First-principles data

Compound, Symmetry, System, Method, Remark, Result
monoclinic GaWSe4, C2/m, -, revTPSS, -, volume per atom 21 Å3/atom
orthorhombic Sn2Au3, Fdd2, -, PBEsol, -, formation energy per atom -0.1 eV per atom
Au4Al, P213, "(001) surface, 3.5 Å film", r2SCAN, -, surface energy 0.9 J/m^2
cubic ZnMg3N, Pm-3m, -, HSE12s, -, ω_max(Γ) of the simulation cell 493.5 cm^-1; polycrystalline Poisson's ratio ν (Hill average) 0.222; vL (polycrystal) 6.673 km/s; polycrystalline transverse sound velocity 3.987 km/s; Debye temperature (elastic) 526.8 K
monoclinic HfTe3, P2_1/m, "Ta_{Hf} defect, 1 in 8", r2SCAN, -, density of states within about 0.4 eV of the Fermi energy 0.258 states/eV per atom
Ti4TaN4, I4/m, "(100) surface, 13.3 Å film", r2SCAN, -, surface energy 2.5 J/m^2
NpCl3, P63/m, -, LDA+U+SOC, -, net magnetic moment μ 0.9 μ_B/atom
trigonal RhTeBr, P3m1, -, r2SCAN, doubtful: it includes the strain energy of another functional's geometry, formation energy per atom -0.6 eV per atom
Hf3Zr2SSe9, Cm, "sheet, 1 layer", r²SCAN+D3(BJ), -, VBM depth below vacuum 6.0 eV
tetragonal Ga3Fe, P4_2/mnm, "Pt_{Fe} defect, 1 in 8", PBEsol, -, ΔE_sub -0.3 eV
Hf3TiS4Se4, Pm, "sheet, 1 layer", r²SCAN+D3(BJ), -, cleavage energy 0.3 J/m^2
tetragonal NiRuSc2, P4/mmm, -, PBEsol, -, formation energy per atom -0.6 eV per atom
Ca2RuPt3Si4, P-4m2, "neutral Pt vacancy (5-fold site), 30-atom cell", r2SCAN, -, density of states within about 0.4 eV of the Fermi energy 0.343 states/eV per atom
rhombohedral RbCsO, R3m, "(11-20) slab, 8.2 Å film", HSE06, -, conduction band minimum below the vacuum level 1.1 eV
monoclinic In3YMg2, C2/m, "Zn_{In} defect (next to 4 In, 4 Mg and 4 Y), 1 in 18", r2SCAN, -, ΔE_sub 0.5 eV
Au2Ga2Sb, P63/mmc, "(0001) surface, 12.8 Å film", LDA, doubtful: it includes the strain energy of another functional's geometry, surface energy 0.9 J/m^2
tetragonal AlAuNb, I4mm, "neutral V_{Au} defect, 27-atom cell", r²SCAN+SOC, -, density of states within about 0.4 eV of the Fermi energy 0.461 states/eV per atom
MgZr4InC2, P-6m2, "Zn substituting for In, 1 in 4", r2SCAN, -, unit-cell edge length a 3.339 Å; cell parameter along the c axis 15.46 Å; ⟨d⟩ from the doped site to its 12 NNs 3.238 Å; change in average atomic volume -0.724 %
cubic OsV, Pm-3m, -, SCAN+rVV10, -, density of states within about 0.4 eV of the Fermi energy 1.129 states/eV per atom
Cs4Rb2SbBi, P-6m2, -, HSE06, -, calculated width of the largest electronic gap close to EF 0.460 eV; calculated E_LUMO − E_HOMO 0.460 eV
MoWSSe3, -, two-dimensional (2D) nanosheet, r²SCAN+D3(BJ)-ATM, doubtful, conduction band minimum below the vacuum level 4.0 eV
monoclinic Ni3Pt5Co2, C2/m, "(100) slab, 4.1 Å film", PBEsol+SOC, -, work function Φ 5.0 eV
hexagonal Sn3NiPd2Sc3, P-62m, "neutral Sn_{Pd} defect, 27-atom cell, from the pure elements", PET-OMat-S (machine-learned potential), -, formation energy E_f 2.0 eV
corundum-type Ti2O3, R-3c, -, r2SCAN, -, density of states within about 0.4 eV of the Fermi energy 0.532 states/eV per atom
trigonal IrCdRbCl6, P312, "(11-20) slab, 13.0 Å film", HSE06, -, VBM depth below vacuum 7.2 eV
orthorhombic Al5Ru6Ti, Cmmm, "(010) slab, 19.0 Å film", r²SCAN+SOC, doubtful: it includes the strain energy of another functional's geometry, surface energy 2.4 J/m^2
Hf2ZrC2N, P3m1, "(11-20) surface, 9.8 Å film", HSE06, doubtful: it includes the strain energy of another functional's geometry, surface energy 3.6 J/m^2
trigonal CoRaO6At, P312, "(11-20) slab, 5.2 Å film", HSE06, -, ⟨dNN⟩ 1.879 Å; film thickness (nucleus to nucleus) 4.482 Å; minimum distance between any two atoms 1.624 Å
monoclinic Sn3GeS6SeTe, Cm, -, PBEsol, -, volume per atom 24 Å3/atom
tetragonal Os2PuSi2, I4/mmm, "(100) slab, 6.1 Å film", LDA, -, surface energy 2.6 J/m^2
FeB, Cmcm, "(100) surface, 8.5 Å film", HSE06, doubtful: it includes the strain energy of another functional's geometry, surface energy 2.8 J/m^2
tetragonal Au4Rh, I4/m, "(101) slab, 10.2 Å film", r2SCAN, -, ⟨dNN⟩ 2.778 Å; film thickness (nucleus to nucleus) 9.360 Å; minimum distance between any two atoms 2.747 Å